DFT results

r2SCAN gives monoclinic ZnLiKO2 [C2/m] (+3.6% uniaxial strain along [001], other dimensions held) a strain energy Es of 5.689 meV/atom and a longitudinal stress in uniaxial tension (+) or compression (−) of 4.136 GPa.

LDA gives trigonal germanium carbide [P3m1] (at 4 GPa) an electron effective mass of 0.48 m₀.

HSE06 predicts that monoclinic AlNi4Ca4 [C2/m] (remark: doubtful) has a density of states within about 0.2 eV of the Fermi energy of 0.370 states/eV per atom.

PBEsol gives orthorhombic In2BiLaO6 [Pmn2_1] a strong-absorption onset (α = 10 μm⁻¹) of 3.308 eV, a reflectance at 589 nm of 19.61 %, a refractive index n (λ = 589 nm) of 2.590, an extinction coefficient k at 589 nm of 0.000, a refractive index n (λ = 193 nm) of 1.997 and an extinction coefficient k at 193 nm of 1.437.